Simulation summary

Crystal & Symmetry & System & Functional & Remark & Highest Γ-point phonon frequency [cm-1] \\
\hline
fluorite-type nickel disilicide & - & (110) in-plane biaxial strain of +2.25%, no out-of-plane cell relaxation & GFN1-xTB (tight binding) & without LO-TO splitting & 164 \\
Cu₃VS₂Te₂ & Cmm2 & - & DFT-r2SCAN & without LO-TO splitting & 433 \\
intermetallic ZrVW₂ & P4/mmm & cell parameters taken from NbVW₂ & DFT-HSE06 & without LO-TO splitting & 336 \\
intermetallic MoRu₃Al₂ & P4/mmm & cell parameters taken from MoRu₃Si₂ & SG4 & without LO-TO splitting & 369 \\